We ran optB88-vdW//r2SCAN+rVV10 on the reaction Ru(EtCp)2 → C14H17Ru* + H* (by C-H scission; Ru(EtCp)2 = bis(ethylcyclopentadienyl)ruthenium) at a full inhibitor layer of pyridine (bound by pyridine → C5H4N* + ½ H2; 4.7 per nm²) on pristine W(110) (in-plane cell area 1.48 nm²) (remark: not checked against measurements; the inhibitors move aside, over an unknown barrier) and found that its energy of the transition state with respect to the separated reactants is 1.40 eV, its activation barrier from the adsorbed state is 2.29 eV, its change in transition-state energy on inhibition, inhibited minus uninhibited, most favourable site on each surface is 4.52 eV and its adsorbed-product state energy with respect to the isolated reactants is 0.78 eV.
When an O atom (bonded to 3 In at 2.04 to 2.11 Å) in In-Ga-Zn oxide (amorphous, 4:1:1 metal atomic ratio) (sample 4, generated by quenching, no defect introduced) is calculated with r²SCAN (remark: such values missed their lab check; a learned potential made the glass), the ¹⁷O NMR quadrupolar coupling parameter C_Q is 6.07 MHz and the η<sub>Q</sub> is 0.64.
We ran harmonic transition-state theory on r2SCAN+rVV10//rev-vdW-DF2 on NiI<sub>2</sub>* dissociation to NiI* + I* on the NiSi(111) surface exposing both Ni and Si (remark: the same calculation in rev-vdW-DF2 missed its lab check on barriers) and found that its lg(k<sub>fwd</sub>/s⁻¹) at 200 °C is 11.1, its lg(k<sub>fwd</sub>/s⁻¹) at 300 °C is 11.3, its lg(k<sub>fwd</sub>/s⁻¹) at 400 °C is 11.5 and its log10 of the reverse rate constant in s⁻¹ at 300 °C, per site at unit coverages is 5.3.
When Al on Si's site next to interstitial O in beta-Si3N4 [P63/m] (charge 0, spin 1/2, about C1 symmetry, nucleus: O with 1 N at 1.44 Å and 1 Al at 1.99 Å, part of the defect and with the most spin) is calculated with r2SCAN on HSE06 geometries (remark: in a test radical the isotropic part was over 25% off the all-electron value), the isotropic ¹⁷O hyperfine constant A<sub>iso</sub> is -57.3 MHz and the axial component of the ¹⁷O hyperfine tensor, (A∥ − A<sub>iso</sub>)/2 is -73.0 MHz.